Simulation summary

* Li1 N1 Ru1 (space group P6$_3$mc): PBEsol formation energy -0.16 eV/atom